r2SCAN run on Ni1 Pa1 Pb2 S5 (Cmc2₁, #36) finished: mean electron effective mass = 6.70 electron masses